Calculated properties

crystal & space group & functional & remark & adsorption energy of CO by HSE06 [eV] \\
\hline
MoAlGe(311) surface & #22 & the study of adsorption in HSE06 (starting from r²SCAN's structures) & on one of two sides that nearly tie & -2.18 \\